With r2SCAN with a full core hole, we obtain for an O atom (neighbours Ga at 1.91 Å (which has 4 O), Zn at 2.07 Å (4 O), Zn at 2.09 Å (4 O), Zn at 2.12 Å (4 O)) in a-InGaZnO₄ at a low density of 4.75 g/cm³ (defect-free, melt-quenched sample 1, broadened by 1 eV, energy scale aligned to the experimental peak of ZnO) (remark: not checked against measurements; a learned potential made the glass) an O K-edge absorption cross section at the 1st of 3 peaks of 1.27 Mb, a X-ray absorption cross-section σ at the 2nd of 3 O K-edge peaks of 0.80 Mb and an O K-edge XAS peak height (absolute cross section, 3rd of 3 peaks) of 0.76 Mb.